Simulation summary

Task: estimate the DFT-PBE result for Ni_Pd in tetragonal Co-Pd compound Co2Pd (space group #139) (20% Ni).
Answer: unit-cell parameter a 2.610 Å, c 10.72 Å, ⟨dNN⟩ (dopant site, 12-fold coordination) 2.601 Å and ΔV_atom/V_atom -2.484 %

Q: What does DFT-PBE give for a (0001) film of Pt2Rh (about 14 Å thick ({111} on the underlying cubic axes))?
A: The unit-cell parameter a is 2.778 Å, the avg. NN distance rNN is 2.740 Å and the vertical height h between the lowest and highest atoms is 11.24 Å.